dimerized Ge(100)-(2×1) with one terminal Ge-H bond per dimer atom, etch step (*Ge)2(*GeH)GeF + HF(g) → (*Ge)2GeF2 + *GeH2 (HF breaking the Ge-Ge dimer bond), 1.28 nm² supercell
functional: r2SCAN+rVV10
transition-state shift in the cell's outward dipole moment, referenced to the surface before the step: 0.05 e Å
partial atomic charge (Hirshfeld) of the reacting F in the transition structure: -0.13 e
partial atomic charge (Hirshfeld) of the reacting H in the transition structure: 0.10 e
μ_⊥(products adsorbed) − μ_⊥(initial surface) per cell, positive toward the vacuum: -0.03 e Å

In2O3 (Ia-3) with Nb on 3.12% of the In sites (9.5×10²⁰ cm⁻³), periodic array of neutral dopants, site beside 6 O, at the undoped r2SCAN lattice, site symmetry 2, no spin-orbit coupling
functional: r2SCAN
remark: not checked against measurements; another form is close in energy, and other methods may prefer it
Fermi level position above the CBM (pristine host, same electron density, compensating jellium): 1.702 eV

clean GaN(101̄0) surface with an adsorbed W_4 cluster, lowest in energy among the heaped or upright isomers
functional: r2SCAN+rVV10
shortest W-W internuclear distance in the cluster: 2.21 Å
closest contact with a surface N atom: 2.06 Å
Bader charge transfer from the cluster to the support (positive when the cluster loses electrons): 1.04 e
net Hirshfeld spin moment of the cluster: 0.0 μB
adhesion energy from a single-point free-cluster reference at the supported geometry (positive if bound): 8.20 eV

gaseous B(CF3)Cl2, name: dichloro(trifluoromethyl)borane
functional: binary-encounter-Bethe (BEB) theory on Hartree-Fock orbitals with an ωB97M-V threshold
remark: not checked against measurements
peak electron-impact TICS: 10.9 Å²
electron impact energy at maximum σ_ion: 93 eV